compound	system	method	remark	Φ_n (P pointing away from the interface) [eV]	Φ_n (P pointing toward the interface) [eV]	φ_Bp at the interface where P points from the electrode into the film [eV]	depth of the valence-band maximum below the electrode Fermi level (P toward the interface) [eV]
a shorted capacitor of polar (Pca21) Hf0.5Zr0.5O2 (001) between O-ended RuO2(100) electrodes	8 cation planes thick, ordered alloy, rutile RuO2 strained to fit the film, abrupt single-domain model, polarization counted from cubic fluorite, with 1/2 O added for each outermost cation at its top interface, polarized away from the top interface	PBEsol on r2SCAN+rVV10 geometries	the same calculation in HSE06 missed its lab check; sensitive to spin; the film became distorted at an interface	3.58	1.87	0.47	2.18